When a Ga atom (neighbours O at 1.81, 1.82, 1.84 and 1.92 Å; nearest metal Ga at 2.95 Å; 2.69 Å from the defect) at an O vacancy holding two H (charge +1; as unbonded H and H on metal; the missing O was bonded to 3 Ga; nearest metals Ga at 1.7 Å, Ga at 2.1 Å, Ga at 2.5 Å, Ga at 3.0 Å and Ga at 3.4 Å) in amorphous gallium-zinc oxide (5:1 Ga:Zn) is calculated with DFT-r2SCAN (remark: a learned potential made the glass; this form is never the stable one in HSE06), the atomic s spin population ρ<sub>s</sub> in the PAW sphere is -0.002 electrons, the p-electron spin moment of the atom within its PAW sphere is -0.003 electrons and the n<sub>d</sub>↑ − n<sub>d</sub>↓ in the atom's PAW sphere is -0.001 electrons. When a Zn atom (neighbours O at 1.88, 1.90, 2.03 and 2.07 Å; nearest metal Zn at 2.86 Å; 2.54 Å from the defect) at an O vacancy (charge +1; the missing O was bonded to 2 Ga and 2 Zn; nearest metals Ga at 1.8 Å, Zn at 2.1 Å, Ga at 2.4 Å, Zn at 2.5 Å and Ga at 3.4 Å) in amorphous gallium-zinc oxide (2:1 Ga:Zn) is calculated with HSE06 on r2SCAN geometries (remark: a learned potential made the glass; this form is never the stable one in HSE06), the atomic s spin population ρ<sub>s</sub> in the PAW sphere is -0.002 electrons, the p-electron spin moment of the atom within its PAW sphere is -0.001 electrons and the n<sub>d</sub>↑ − n<sub>d</sub>↓ in the atom's PAW sphere is 0.004 electrons.